{"compound": "In2CdSeS3", "space_group": "Imm2", "method": "r2SCAN meta-GGA", "rigidity modulus [GPa]": 23, "elastic modulus [GPa]": 62}
{"compound": "Ti5Al2Mg2O15", "space_group": "C2/m", "method": "r2SCAN meta-GGA", "rigidity modulus [GPa]": 80, "elastic modulus [GPa]": 210}
{"compound": "Fe4Zr3Si4", "space_group": "Immm", "method": "r2SCAN+rVV10", "rigidity modulus [GPa]": 99, "elastic modulus [GPa]": 244}
{"compound": "Ca8Nb7O32As", "space_group": "P1", "method": "r2SCAN meta-GGA", "rigidity modulus [GPa]": 39, "elastic modulus [GPa]": 103}
{"compound": "BiMgS2Br", "space_group": "C2/m", "method": "r2SCAN meta-GGA", "rigidity modulus [GPa]": 26, "elastic modulus [GPa]": 63}
{"compound": "Ga5Co4Mn", "space_group": "P4/mmm", "method": "r2SCAN meta-GGA", "rigidity modulus [GPa]": 76, "elastic modulus [GPa]": 196}
{"compound": "Rh5Sr8", "space_group": "Pm-3m", "method": "r2SCAN meta-GGA", "rigidity modulus [GPa]": 14, "elastic modulus [GPa]": 38}
{"compound": "calcite-type scandium borate", "method": "r2SCAN+U", "rigidity modulus [GPa]": 86, "elastic modulus [GPa]": 222}
{"compound": "Ca3Ni4Si4", "space_group": "I-43m", "method": "r2SCAN meta-GGA", "rigidity modulus [GPa]": 55, "elastic modulus [GPa]": 140}
{"compound": "rock-salt BaS", "space_group": "Fm-3m", "method": "r2SCAN+rVV10", "rigidity modulus [GPa]": 27, "elastic modulus [GPa]": 67}
{"compound": "TiLa2N3", "space_group": "C2/c", "method": "r2SCAN meta-GGA", "rigidity modulus [GPa]": 59, "elastic modulus [GPa]": 154}
{"compound": "Tb2Zn2Ga3", "space_group": "Cmcm", "method": "r2SCAN meta-GGA", "rigidity modulus [GPa]": 52, "elastic modulus [GPa]": 128}